formula  space group  case  functional  remark  result
monoclinic HfO2  #14  Lu-on-Hf substitution complexed with an O vacancy defect (LuHf–VO), charge +1, on the O site with 3 Hf at 2.04 to 2.14 Å, atom: Hf with 6 O at 2.02 to 2.15 Å, 2.3 Å from the defect  DFT (r2SCAN)  -  ground-state partial charge on hafnium from Bader analysis 2.61 e; Δq_Bader(Hf) relative to the pristine bulk -0.05 e
unmodified niobium (110)  -  ordered monolayer of the amine C4H11N (R-NH2 → RNH2*, R = butyl), molecular coverage 3.72 nm⁻², 2 per periodic cell  BEEF-vdW on rev-vdW-DF2 geometries  not checked against measurements  energy change per molecule on reaction of the gas with the uncoated surface (negative if energy is released) -0.88 eV; WF of the uncoated surface 4.67 eV